Q: What does r2SCAN+rVV10 give for NbNS4 (space group P-1, No. 2)?
A: The formation energy per atom is -0.61 eV atom⁻¹.

Task: estimate the DFT-r2SCAN result for Ce3Cr2N6 (space group I4/mmm, No. 139).
Answer: formation energy per atom -1.34 eV atom⁻¹

Q: What does DFT-PBE give for RuO(PO4) (space group C2/c, No. 15)?
A: The formation energy per atom is -1.49 eV atom⁻¹.

Task: estimate the r2SCAN+rVV10 result for SrZnSb2 (space group Pnma).
Answer: formation energy per atom -0.69 eV atom⁻¹

Task: estimate the r2SCAN+U result for Mn2HF3 (space group P-421m).
Answer: formation energy per atom -2.18 eV atom⁻¹

Q: What does r2SCAN+rVV10 give for SrIBr (space group Pnma, No. 62)?
A: The formation energy per atom is -2.21 eV atom⁻¹.

Q: What does r2SCAN+rVV10 give for Rb2TaOF5 (space group I4, No. 79)?
A: The formation energy per atom is -3.32 eV atom⁻¹.

Q: What does DFT-PBE give for Ti4Fe3 (space group P6/mmm, No. 191)?
A: The formation energy per atom is -0.22 eV atom⁻¹.